Simulation summary

tetragonal Ca₄I₅Sb [I4/mmm]; DFT-LDA; calculated band gap 1.66 eV
Se₄SnZr, ultrathin sheet, isotropic in-plane strain of +1.6%; DFT (PBEsol); work function 5.85 eV
Sn2SbI [P3m1]; PET-OMat-S (machine-learned potential); volume 42.4 Å³ per atom
rhombohedral CMn₂W₃ [R32]; DFT (PBE); volume 12.9 Å³ per atom